DFT results

Within r²SCAN, thortveitite-type calcium pyroarsenate is found to have an electronic permittivity of 2.89, a lowest optical vibration at Γ of -59 cm⁻¹ and a highest vibration at Γ, with the longitudinal shift of 981 cm⁻¹.